First-principles data

one Mo atom on free-standing monolayer 1H-TaS2 with O in place of one S of the upper face, where it lands from above, in a periodic sheet of 48 atoms | rev-vdW-DF2 | E_vac − EF on the atom's side: 5.63 eV
Ru adatom on free-standing bicrystalline graphene with a pentagon-heptagon tilt boundary, θ = 21.8°, adsorption configuration, supercell of 96 atoms excluding the adatom | r2SCAN+rVV10 | E_vac − EF on the atom's side: 4.00 eV
Cu (space group Fm-3m), freestanding (110) thin film (t = 0.76 nm), thickness: 6 atomic layers, adsorbate: H (ordered, top side only), coverage: 5.5 atoms/nm² | PBEsol on rescaled r2SCAN geometries (remark: this method missed its lab check on elements' work functions) | electron work function W, mean of the top and bottom sides: 4.75 eV
Nb (space group Im-3m), freestanding (111) thin film (t = 2.97 nm), 31-atomic-layer-thick film | PBEsol on rescaled r2SCAN geometries (remark: this method missed its lab check on elements' work functions) | electron work function: 3.92 eV